compound  symmetry  system  method  remark  result
gas-phase dissociative electron attachment e⁻ + Me2S → CH3SCH2⁻ (rearranged) + H  -  parent molecule: dimethyl sulfide  CCSD(T)//ωB97X-D3(BJ)  not checked against measurements  thermochemical onset at 0 K 1.68 eV
underdense amorphous InGaZnO4 of density 5.24 g/cm³  -  Ga atom (bonded to 4 O; 3.33 Å from the defect) at interstitial H (charge +1; as a hydroxyl; nearest metals Ga at 2.4 Å, Zn at 2.4 Å, In at 3.1 Å, Ga at 3.3 Å and Ga at 3.3 Å)  HSE06 on r2SCAN geometries  such values missed their lab check; a learned potential made the glass  nuclear quadrupole coupling constant C_Q of ⁷¹Ga 25.0 MHz
the gas-phase reaction Mo(PhEt)2 → Mo(cyclo[C(CH2)CHCHCHCHCH])(PhEt) + CH3  -  PhEt: ethylbenzene  r2SCAN-D4//PBE0-D3(BJ)  not checked against measurements  heat of reaction, ΔH, at 298 K 280.5 kJ mol⁻¹
HfO2 on Si(110) with an interfacial SiO2 layer  -  O atom (bonded to 2 Si at 1.62 to 1.64 Å with an angle of 140°; 3.3 Å from the defect's centre; 0.6 Å into the amorphous SiO2 from the Si/SiO2 interface at the channel's lower face) at a Si dangling bond (backed by three Si, a centre of the Pb family) (charge +1; 1.2 Å into the Si from the Si/SiO2 interface at the channel's lower face) in a stack  r2SCAN ΔSCF on HSE06 geometries  atoms' shifts narrowly missed their lab check; one small model of the interface; a final state kept from drawing electrons into an empty level  O 1s CLS vs. the same atom with the defect absent 0.37 eV
bare β-Si3N4(0001)  -  surface Si atom (bonded to 3 N, and to O of the adsorbate; 0.2 Å below the adsorbate-free surface's top heavy atom) beside reacted H2O (split into OH (on Si) and H (on N)), coverage 0.67 per nm²  HSE06 ΔSCF on r2SCAN+rVV10 geometries  its lab check passed, but had no case like this; the surface is metastable, as it has a lower form; other products may be lower  Si 2p3/2 core-electron binding energy (CEBE) from the adsorbate-free substrate's vacuum level on a scale anchored to one measured line 107.24 eV; Si 2p3/2 BE shift from the substrate signal 0.43 eV
gas-phase reaction RuCpCl(CO)2 → RuCp(CO)2 + Cl  -  -  a collision-limit estimate on ωB97M(2)//PBE0-D3(BJ)  not checked against measurements  log10 of an upper bound on the high-pressure rate constant in s⁻¹ at 200 °C -19.8; log10 of an upper bound on the high-pressure rate constant in s⁻¹ at 300 °C -13.4; log10 of an upper bound on the high-pressure rate constant in s⁻¹ at 400 °C -8.9
Ru  P63/mmc  F_{i} defect  r2SCAN + defect scattering theory  -  isotropic average of the dilute-limit defect resistivity per at.% 7.92 μΩ cm per at.%; a-axis residual resistivity per atomic percent in the dilute limit 8.79 μΩ cm per at.%; specific residual resistivity along the c axis (dilute limit) 6.18 μΩ cm per at.%
Al(N(CH3)2)F adsorbed on Al-terminated RuAl(100)  -  -  rev-vdW-DF2  -  net Bader charge of the adsorbate -1.05 e; adsorption-induced work function change at a coverage of one adsorbate per 1.07 nm² 0.14 eV; top harmonic vibrational frequency of the adsorbed species 3028 cm-1